Calculated properties

| crystal | symmetry | case | measured | method | remark | result |
|---|---|---|---|---|---|---|
| BRu | - | (11-20) slab, ~7 Å thick | - | DFT-PBEsol | - | a 2.840 angstrom; b-axis length 4.919 angstrom; average distance from each atom to its closest neighbor 2.081 angstrom; vertical distance between the top and bottom atoms 5.599 angstrom |
| thortveitite-type Ge₂O₇Sc₂ | - | silver on the germanium site (Ag_Ge), 1/6 substitution | - | DFT-HSE06 | - | calculated largest Eg near the Fermi energy 2.736 eV; calculated E_gap (HOMO-LUMO) 2.525 eV; net spin magnetic moment per cell 1 μ_B; largest local magnetic moment (spin contribution) 0.787 μ_B |
| As₄Pd₄Zr₃ | #121 | - | - | DFT-PBEsol | - | formation enthalpy -0.74 eV per atom |
| GdOs₂Si₂(100) slab | #139 | 8.3 Å thick film | - | DFT-PBEsol | - | surface energy σ 2.58 J/m^2 |
| Ru2Al3 | I4/mmm | Cd substituting for Ru, 1 in 10 | - | r2SCAN+SOC | - | DOS near EF (about ±0.4 eV) 0.255 states/eV per atom |
| Mg₂NiO₃S | #38 | - | - | DFT-PBEsol | - | formation enthalpy -1.74 eV per atom |
| beta-Ga₂O₃ | #12 | nickel on the gallium site (Ni_Ga) (6-fold site), with 25% nickel | undoped Ga2O3 (C2/m): band gap = 4.8 eV (approximate) | TASK | doubtful: the cells may differ in a second way, such as a distortion that only some of them made, so their differences needn't come from the stated change | calculated largest Eg near the Fermi energy 1.060 eV; calculated E_gap (HOMO-LUMO) 0.000 eV |
| Al₄FeLa | #51 | lead on the aluminum site (Pb_Al) (next to 6 Al, 2 Fe and 4 La), 1/16 substitution | - | DFT-r2SCAN | - | energy of substitution 0.49 eV |
| RuCo2NiAl4 | P4/mmm | Pd substituting for Ru, 1 in 4 | - | DFT-r2SCAN | - | energy of substitution -0.15 eV |
| CaGa₄O₇ | #15 | germanium on the gallium site (Ge_Ga) (site 1 of 2), 1/8 substitution | - | DFT-r2SCAN | - | a 13.14 angstrom; b-axis length 9.159 angstrom; unit-cell parameter c 5.647 angstrom; average distance from the impurity site to the 4 nearest atoms 1.798 angstrom; relative change in mean atomic volume 1.433 % |
| Ca₂S₄Si | #70 | sodium on the calcium site (Na_Ca), 1/8 substitution | - | HISS | - | calculated largest Eg near the Fermi energy 2.923 eV; calculated E_gap (HOMO-LUMO) 1.353 eV; largest local magnetic moment (spin contribution) 0.301 μ_B |
| Ag₂Ca₃(100) slab | #127 | 12.0 Å thick film | - | DFT-r2SCAN | - | DOS near EF (about ±0.2 eV) 0.647 states/eV per atom |
| MoPd₁₂ | #204 | - | - | TM | - | DOS near EF (about ±0.4 eV) 1.197 states/eV per atom |
| AgSScSe₂Sr | #63 | neutral selenium on the silver site (Se_Ag), supercell size: 36 atoms | - | DFT-PBEsol | - | net spin magnetic moment per cell 0.944 μ_B; largest local magnetic moment (spin contribution) 0.163 μ_B |
| Ni | #225 | neutral hydrogen in an interstitial position (Hᵢ), supercell size: 27 atoms | - | DFT-PBEsol | - | DOS near EF (about ±0.4 eV) 1.477 states/eV per atom; spin polarization P close to the Fermi level -62.85 %; net spin magnetic moment per cell 15.63 μ_B; largest local magnetic moment (spin contribution) 0.616 μ_B |
| HfNiRuSi₂(100) slab | #119 | 3.8 Å thick film | - | DFT (LDA) | doubtful: it includes the strain energy of another functional's geometry | surface energy σ 2.30 J/m^2 |
| ScNi2Ga | Fm-3m | (110) surface, 6.3 Å film | - | DFT-r2SCAN | - | electron work function 4.05 eV |
| Ni4CuAl5 | P4/mmm | - | - | DFT-PBEsol | - | c33 208.7 GPa; c44 123.9 GPa; Voigt-Reuss-Hill Poisson ratio ν_VRH 0.309; longitudinal sound speed in the polycrystalline material 6.584 km/s; speed of sound (shear waves, polycrystal) 3.461 km/s; θD from elastic constants 504.3 K |
| β-BeO | - | arsenic on the oxygen site (As_O), 1/16 substitution | - | DFT-HSE06 | - | a 4.708 angstrom; unit-cell parameter c 2.757 angstrom; average distance from the impurity site to the 4 nearest atoms 2.052 angstrom; relative change in mean atomic volume 7.913 % |
| ZrGe | Cmcm | (010) surface, 5.0 Å film | - | DFT-r2SCAN | - | electron work function 3.46 eV |
| CaRhSb₂ | #160 | - | - | PET-OMat-S (machine-learned potential) | - | cell volume per atom 24.9 Å³/atom |
| Ir₃MgZr₂ | #123 | - | - | DFT-r2SCAN | - | a 3.321 angstrom; unit-cell parameter c 9.259 angstrom |
| AuBaGe₂(001) slab | #63 | 6.7 Å thick film | - | DFT-PBEsol | - | electron work function 3.61 eV |
| Co₂La₆Ni(10-10) slab | #162 | 11.9 Å thick film | - | DFT-r2SCAN | - | DOS near EF (about ±0.2 eV) 1.075 states/eV per atom |
| RbLiCl2 | Cmcm | neutral Rb vacancy, 48-atom cell | - | DFT-HSE06 | doubtful | net spin magnetic moment per cell 1 μ_B |
| GeIn₄S₃(100) slab | #139 | 13.9 Å thick film | - | DFT-r2SCAN | - | average distance from each atom to its closest neighbor 2.759 angstrom; geometric slab thickness excluding atomic radii 11.42 angstrom; minimum nearest-neighbour distance 2.662 angstrom |
| Al₂GaN₄Sc | #6 | - | - | TM | - | effective mass of electrons 0.28 m_e |
| F₄La₂S₂Sr | #139 | bismuth on the sulfur site (Bi_S), 1/8 substitution | - | PBEsol+D3(BJ) | doubtful: it includes the strain energy of another functional's geometry | energy of substitution 5.31 eV |
| HfMgN₂ | #166 | - | - | DFT-r2SCAN | - | bulk modulus 203 GPa |
| HfMgSc₂(110) slab | #123 | 9.0 Å thick film | - | WC | - | DOS near EF (about ±0.2 eV) 1.240 states/eV per atom |
| Mg4Pd3 | R-3 | neutral Mg vacancy (next to 2 Mg and 6 Pd), 28-atom cell, Pd-rich | - | DFT-HSE06 | doubtful: it includes the strain energy of another functional's geometry | defect formation enthalpy ΔHf -1.25 eV |
| P₂Rh₅SnY | #123 | silicon on the tin site (Si_Sn), 1/4 substitution | - | DFT-PBEsol | - | DOS near EF (about ±0.4 eV) 0.426 states/eV per atom |